{"formula": "AlInAs2(001) [zincblende (100)] with a Rh(100) overlayer", "xc": "r2SCAN+rVV10", "remark": "this method failed a lab check: work of separation", "work of separation (WoS) [J m⁻²]": 2.78}
{"formula": "Ba2SnO4(001) with a TiAl(110) overlayer", "xc": "r2SCAN+rVV10", "remark": "this method failed a lab check: work of separation", "work of separation (WoS) [J m⁻²]": 1.31}